## C₆H₈N₂O₂Te in P2₁/c, monoclinic
rVV10 results
density: 2.256 g/cm³
mean distance to the nearest neighbour: 1.220 Å
lattice constant a: 7.906 Å
lattice constant b: 12.88 Å
lattice constant c: 7.984 Å
β of the conventional cell: 104.0 °

## GeMg₂Se₄ in Fd3̄m, cubic, -0.75% biaxial strain in the (001) plane
DFT (r2SCAN) results
density: 4.540 g/cm³
mean distance to the nearest neighbour: 2.483 Å
shortest distance from Mg to its first shell of neighbours: 2.676 Å
longest distance from Mg to its first shell of neighbours: 2.694 Å
strain normal to the (001) plane: 0.812 %

## HgPb₃Se₂Te₂ in Amm2, orthorhombic
hybrid DFT (HSE06) results
density: 7.953 g/cm³
mean distance to the nearest neighbour: 2.862 Å
lattice constant a: 4.467 Å
lattice constant b: 11.95 Å
lattice constant c: 9.661 Å
mean distance from the Pb site to its 4 nearest neighbours: 3.084 Å

## CaIn₂Li₂Y in P3̄m1, trigonal
DFT (r2SCAN) results
density: 4.075 g/cm³
mean distance to the nearest neighbour: 3.012 Å
lattice constant a: 4.925 Å
lattice constant c: 7.227 Å
mean distance from the In site to its 3 nearest neighbours: 2.845 Å

## Hg2Sn2STe3 in Pmmm
DFT (r2SCAN) results
density: 7.724 g/cm³
mean distance to the nearest neighbour: 2.955 Å
lattice constant a: 4.239 Å
lattice constant b: 6.243 Å
lattice constant c: 8.558 Å
mean distance from the Hg site to its 6 nearest neighbours: 3.049 Å

## CsCoO2 in Fd-3m
DFT (r2SCAN) results
density: 4.900 g/cm³
mean distance to the nearest neighbour: 2.252 Å
lattice constant a: 8.466 Å
mean distance from the Co site to its 4 nearest neighbours: 1.833 Å

## Ca3Fe2O5Br2 in I4/mmm
DFT (r2SCAN) results
density: 4.079 g/cm³
mean distance to the nearest neighbour: 2.262 Å
lattice constant a: 3.866 Å
lattice constant c: 25.70 Å
mean distance from the Br site to its 14 nearest neighbours: 3.466 Å

## MnO₄Ta in P2/c, monoclinic
DFT-PBEsol results
density: 7.718 g/cm³
mean distance to the nearest neighbour: 1.938 Å
lattice constant a: 4.612 Å
lattice constant b: 5.630 Å
lattice constant c: 4.971 Å
β of the conventional cell: 90.86 °

## IrPdSi in P4/nmm, tetragonal
DFT (r2SCAN) results
density: 12.78 g/cm³
mean distance to the nearest neighbour: 2.348 Å
lattice constant a: 3.691 Å
lattice constant c: 6.235 Å
mean distance from the Pd site to its 12 nearest neighbours: 2.679 Å

## Ga₂HfMgO₆ in R3, rhombohedral
DFT (r2SCAN) results
density: 6.945 g/cm³
mean distance to the nearest neighbour: 1.952 Å
lattice constant a: 5.131 Å
lattice constant c: 13.79 Å
mean distance from the Hf site to its 6 nearest neighbours: 2.083 Å

## Zn3SnSeTe3 in R3m
DFT-PBEsol results
density: 6.904 g/cm³
mean distance to the nearest neighbour: 2.809 Å
lattice constant a: 4.042 Å
lattice constant c: 39.60 Å
mean distance from the Zn site to its 6 nearest neighbours: 2.817 Å

## Ge₄Mn₂SeTe₅ in C2/m, monoclinic
DFT-PBEsol results
remark: not the ground state
density: 6.483 g/cm³
mean distance to the nearest neighbour: 2.814 Å
lattice constant a: 13.50 Å
lattice constant b: 4.084 Å
lattice constant c: 11.48 Å
β of the conventional cell: 115.3 °

## HgF in P63mc
r2SCAN+D3(BJ) results
density: 10.64 g/cm³
mean distance to the nearest neighbour: 2.417 Å
lattice constant a: 3.108 Å
lattice constant c: 8.193 Å
shortest distance from Hg to another atom: 2.417 Å
measured: HgF (I4/mmm): density 8.7 g/cm³

## Ir₅Ni in Pm, monoclinic, at 4 GPa
DFT-PBEsol results
density: 20.96 g/cm³
mean distance to the nearest neighbour: 2.628 Å

## Ag₅Al₄Mg in P4/mmm, tetragonal
DFT-PBEsol results
density: 6.759 g/cm³
mean distance to the nearest neighbour: 2.776 Å
lattice constant a: 3.370 Å
lattice constant c: 14.53 Å
mean distance from the Ag site to its first shell of neighbours: 2.939 Å

## ordered AlSe₀.₅S₀.₅ in P3̄m1, trigonal
r2SCAN+D3(BJ) results
density: 2.951 g/cm³
mean distance to the nearest neighbour: 2.373 Å
lattice constant a: 3.646 Å
lattice constant c: 16.13 Å
mean distance from the Al site to its 4 nearest neighbours: 2.423 Å

## Eu2InBi5 in I4/mmm
DFT-PBEsol results
remark: not the ground state
density: 10.43 g/cm³
mean distance to the nearest neighbour: 3.447 Å
lattice constant a: 6.938 Å
lattice constant c: 9.686 Å
mean distance from the Eu site to its 12 nearest neighbours: 3.454 Å

## CoSbSr in P6₃/mmc, hexagonal
DFT-PBEsol results
density: 6.114 g/cm³
mean distance to the nearest neighbour: 2.769 Å
lattice constant a: 4.269 Å
lattice constant c: 9.235 Å
mean distance from the Co site to its 3 nearest neighbours: 2.465 Å

## C₂Ga₂Nb₅Ti in Amm2, orthorhombic
DFT (r2SCAN) results
density: 7.618 g/cm³
mean distance to the nearest neighbour: 2.266 Å
lattice constant a: 8.384 Å
lattice constant b: 3.255 Å
lattice constant c: 10.80 Å
mean distance from the Nb site to its 2 nearest neighbours: 2.196 Å

## Cl₆CsHgSc in P312, trigonal
hybrid DFT (HSE06) results
density: 3.157 g/cm³
mean distance to the nearest neighbour: 2.638 Å
lattice constant a: 6.826 Å
lattice constant c: 7.705 Å
mean distance from the Sc site to its 6 nearest neighbours: 2.505 Å

## Fe₂Ga₅InLu₈ in I4/mmm, tetragonal
DFT (r2SCAN) results
density: 10.09 g/cm³
mean distance to the nearest neighbour: 2.948 Å
lattice constant a: 4.781 Å
lattice constant c: 28.43 Å
mean distance from the Lu site to its first shell of neighbours: 3.148 Å

## Ta₅W₄ in P3̄m1, trigonal
DFT-PBEsol results
density: 18.16 g/cm³
mean distance to the nearest neighbour: 2.731 Å
lattice constant a: 4.561 Å
lattice constant c: 8.328 Å
mean distance from the Ta site to its 8 nearest neighbours: 2.797 Å

## FeMnTa₄V₂ in P4/mmm, tetragonal
DFT-PBEsol results
density: 13.39 g/cm³
mean distance to the nearest neighbour: 2.649 Å
lattice constant a: 3.062 Å
lattice constant c: 24.77 Å
mean distance from the Mn site to its 8 nearest neighbours: 2.638 Å

## Ta5MoSi4 in P4/m
DFT (r2SCAN) results
density: 11.97 g/cm³
mean distance to the nearest neighbour: 2.521 Å
lattice constant a: 6.623 Å
lattice constant c: 3.519 Å
mean distance from the Mo site to its 4 nearest neighbours: 2.564 Å